DFT results

hexagonal MnCo(11-20) in P-6m2, hexagonal (slab thickness = 7.3 Å) was studied in GGA-PBEsol (remark: doubtful), where its average nearest-neighbour interatomic distance equals 2.328 angstrom, its slab thickness between the outermost nuclei equals 5.917 angstrom and its separation of the closest pair of atoms equals 2.311 angstrom.

Within GGA-PBE, the (001) surface of Mo2Fe in Fmmm (12.9 Å film) is found to have a computed electronic band gap of 0.00 eV.

Within GGA-PBEsol, the point defect Bi_Cd (next to 4 Br and 2 S) in monoclinic CdSbS2Br in C2/m, monoclinic (1/6 substitution) is found to have a computed largest energy gap near the Fermi level of 1.387 eV and a computed HOMO-LUMO gap of 0.000 eV.

Within GGA-PBE, monoclinic CoCrSi2(001) in P2_1, monoclinic (slab thickness = 4.6 Å) is found to have a computed electronic band gap of 0.00 eV.

cubic ordered Ba0.75Sr0.25Cl2 in Pm-3m, cubic was studied in DFT-LDA, where its bulk modulus B0 equals 42 GPa.

A vanadium substitutional on Ta in monoclinic HfTa2C3 in C2/m, monoclinic (1/10 substitution) was studied in r²SCAN, where its cell length a equals 5.513 angstrom, its lattice parameter b equals 9.542 angstrom, its unit cell dimension c equals 3.181 angstrom, its mean dopant-site bond length (CN = 6) equals 2.228 angstrom and its lattice volume change on a per-atom basis equals -0.932 %.

orthorhombic HfSiZrTiO8 in Pmm2, orthorhombic was studied in GGA-PBEsol (remark: doubtful: it includes the strain energy of another functional's geometry), where its energy relative to the composition-weighted average of Hf2ZrTiO8 and Si2ZrTiO8 in their Pmm2 forms equals 47.55 meV atom⁻¹.

The point defect As_Si (site 2 of 2) in R8 silicon (1/32 substitution) was studied in GGA-PBE, where its cell length a equals 9.491 angstrom, its unit cell dimension c equals 5.670 angstrom, its mean dopant-site bond length (CN = 4) equals 2.478 angstrom and its lattice volume change on a per-atom basis equals 0.748 %.

The point defect V_Y⁰ (site 1 of 2) in rhombohedral Y2ScInN4 in R3m, rhombohedral (supercell of 32 atoms) was studied in GGA-PBE (remark: doubtful), where its total magnetic moment per cell equals 0.294 μB and its largest local magnetic moment (spin contribution) equals 0.113 μB.

Within PW91, the point defect H_i⁰ in Ruddlesden–Popper Sr3Ir2O7 in Ccce, orthorhombic (48-atom supercell, referenced to the pure elements) (remark: doubtful: it includes the strain energy of another functional's geometry) is found to have an E_f of 0.34 eV.

A sheet of Sb2Se3 in Pnma (1 layer) was studied in DFT-LDA, where its computed minimum direct band gap equals 0.776 eV. Measurements on bulk Sb2Se3 (Pnma) find a smallest direct gap of 1.22 eV.

The point defect Al_Ge in beta-germanium nitride in P6_3/m, hexagonal (16.7% Al doping) was studied in DFT-LDA (remark: doubtful), where its total magnetic moment per cell equals 0.001 μB and its largest local magnetic moment (spin contribution) equals 0.069 μB.

Within r²SCAN+D3(BJ), hcp lanthanum(0001) (slab thickness = 12.1 Å) is found to have a computed electronic band gap of 0.00 eV. In experiments on bulk La (fcc, Fm-3m), the band gap is 0 eV (a metal, no gap).

Within DFT-LDA, rhombohedral Y4CdAs4S(11-20) in R3m, rhombohedral (slab thickness = 4.5 Å) is found to have an EA of 4.10 eV.

Ti2CN in Pmmn was studied in GGA-PBEsol, where its electronic density of states near the Fermi level (within about 0.2 eV) equals 0.282 states/eV per atom.

SnMgTiTe4 in R3m was studied in r²SCAN, where its computed electronic band gap equals 0.00 eV.

Within GGA-PBEsol, the (111) surface of fluorite-type CoSi2 in Fm-3m (9.2 Å film) is found to have an average nearest-neighbour interatomic distance of 2.287 angstrom, a slab thickness between the outermost nuclei of 7.592 angstrom and a separation of the closest pair of atoms of 2.272 angstrom.

A neutral Mg vacancy (6-fold site) in Mg3H2Cl4 in I4/mmm (36-atom cell) was studied in PBE0@PBE, where its computed HOMO-LUMO gap equals 3.859 eV, its total magnetic moment per cell equals 2 μB and its largest local magnetic moment (spin contribution) equals 0.244 μB.

The point defect V_F⁰ in L-antimony(III) oxyfluoride (supercell of 24 atoms) was studied in PBE+D3(BJ), where its total magnetic moment per cell equals 1 μB and its largest local magnetic moment (spin contribution) equals 0.095 μB.

tetragonal MnAu2(110) in I4/mmm, tetragonal (slab thickness = 11.8 Å) was studied in GGA-PBEsol, where its surface formation energy equals 1.22 J/m2.

tetragonal TiMoN in I-4m2, tetragonal (ε_biaxial = +0.8%, strain plane (001)) was studied in r²SCAN, where its electronic density of states near the Fermi level (within about 0.4 eV) equals 0.544 states/eV per atom.

Within DFT-LDA, wurtzite SiGe in P63mc is found to have a computed largest energy gap near the Fermi level of 0.348 eV and a computed HOMO-LUMO gap of 0.348 eV. Experiment gives Si0.5Ge0.5 (alloy, amorphous) an optical gap of 1.45 eV (film, hydrogenated a-Si,Ge:H, about 50 at.% Ge, glow discharge, Tauc plot).

triclinic GeCSi8 in P1, triclinic was studied in GGA-PBE, where its density equals 2.803 g/cm3, its average nearest-neighbour interatomic distance equals 2.167 angstrom, its cell length a equals 6.470 angstrom, its lattice parameter b equals 7.486 angstrom, its unit cell dimension c equals 8.302 angstrom and its average distance from Ge to its 4 nearest neighbors equals 2.383 angstrom.

Within r²SCAN, a slab model of the (001) surface of NiSi (nickel monosilicide) (≈14 Å thick, Ni → Co substitution at the outermost Ni sites) is found to have a WF of 4.58 eV.

An ultrathin sheet of rhombohedral PbBr2 (lead bromide) in R-3m, rhombohedral (3-layer) was studied in r²SCAN+rVV10, where its valence band maximum below the vacuum level equals 7.22 eV.

Within GGA-PBEsol, the point defect P_O (site 2 of 4) in monoclinic Lu2TaNbO8 in P2, monoclinic (1/16 substitution) is found to have a total magnetic moment per cell of 1 μB and a largest local magnetic moment (spin contribution) of 0.709 μB.

monoclinic BiSb (bismuth antimonide) in P2/m, monoclinic was studied in PET-MAD-S 1.6 (machine-learned potential), where its heat of formation equals 0.00 eV/atom.

Within HSEsol, the point defect H_i⁰ in cubic Rb2PbCl6 (rubidium hexachloroplumbate) in Fm-3m, cubic (supercell of 36 atoms) is found to have a total magnetic moment per cell of 1 μB and a largest local magnetic moment (spin contribution) of 0.233 μB.

Within PBE+D3, In2GaSb3 in Imm2 is found to have a heat of formation of -0.15 eV/atom.

Within r²SCAN+rVV10, monoclinic MnZnCl4 in C2/m, monoclinic is found to have an electron effective mass m* of 1.08 m_0.

WC-type molybdenum mononitride in P-6m2, hexagonal was studied in GGA-PBE, where its heat of formation equals -0.33 eV/atom. Measurements on MoN (phase not stated) find a formation enthalpy of -70 kJ/mol, or -0.363 eV/atom.

Within optB86b-vdW+U, the (100) surface of TiWO4 in I-4m2 (7.8 Å film) (remark: doubtful: it includes the strain energy of another functional's geometry) is found to have a surface formation energy of 1.19 J/m2.